When MoCo2Pt in I4/mmm (at 5 GPa) is calculated with SevenNet-l3i5 (machine-learned potential) (remark: doubtful: it relaxed to a cell whose proportions differ from the given one's by over 8%), the mean atomic volume is 12.8 Å^3/atom. We ran r²SCAN on MgHg3S2TeSe in Pm and found that its mean atomic volume is 28.4 Å^3/atom. When Be2Hf in P6/mmm (+1.5% uniaxial strain along [11-20]) is calculated with MS0, the mean atomic volume is 13.0 Å^3/atom. When PtAu3Cu2Al10 in Amm2 is calculated with GGA-PBEsol, the mean atomic volume is 15.5 Å^3/atom. We ran EAM (force field) on CoNiAl2 in I4/mmm and found that its mean atomic volume is 13.2 Å^3/atom. When TaAs2PO10 in Fmmm (at 8 GPa) is calculated with LDA, the mean atomic volume is 9.4 Å^3/atom. When Mn5Ge in P-62m is calculated with GGA-PBEsol, the mean atomic volume is 10.8 Å^3/atom. When YIrAgAl5 in C2/m is calculated with r²SCAN, the mean atomic volume is 18.2 Å^3/atom.